Computed values

Mo14WTa in No. 123, Nb substitutional on Mo (Nb_Mo) (site 3 of 5), on 1 of 28 sublattice sites
functional: HSE
substitution energy E_sub: -0.46 eV

ZnBeTe2 in No. 26
functional: GGA-PBEsol
isotropic aggregate V_S: 2.360 km/s
θ_D^el: 267.8 K

RhFe4Ta in No. 216, Ni substitutional on Fe (Ni_Fe), on 1 of 16 sublattice sites
functional: GGA-PBEsol
a-axis length: 6.616 Å
⟨d⟩ from the doped site to its 6 NNs: 2.368 Å
change in average atomic volume: -0.245 %

Au3Zn3Rh4Y6 in No. 38
functional: r²SCAN
mass per unit volume: 8.754 g/cm^3
average nearest-neighbor distance ⟨d_NN⟩: 2.737 Å
a-axis length: 7.509 Å
lattice parameter b: 12.38 Å
c-axis length: 7.071 Å
mean bond length at the Au site for 10-fold coordination: 3.043 Å